{"formula": "tetragonal ordered Sc0.5Al0.5YN2", "sg": "P-42m", "xc": "SevenNet-l3i5+D3(BJ) (machine-learned potential)", "remark": "without LO-TO splitting", "top zone-centre optical mode [cm-1]": 600}
{"formula": "titanium(III) nitride", "xc": "DFT (PBE)", "DOS within ~0.2 eV of EF [states/eV per atom]": 0.406, "average Fermi velocity [10⁵ m/s]": 7.278}